Calculated properties

| crystal | space group | system | functional | remark | result |
|---|---|---|---|---|---|
| Zn3SeTe2 | Imm2 | - | MACE-MPA-0 (machine-learned potential) | - | bulk modulus 48 GPa |
| Ruddlesden-Popper Sr2ZrO4 | I4/mmm | at 12 GPa | PET-MAD-S 1.6 (machine-learned potential) | - | atomic volume 14.3 Å³/atom |
| SiPCl | P1 | under uniaxial strain of +1.6% in the [001] direction | r2SCAN+D3(BJ) | doubtful | me* 0.81 mₑ |
| TiCoCu2 | Pmmm | under uniaxial strain of +0.75% in the [100] direction | WC | - | magnetic moment 0.09 μ_B/atom |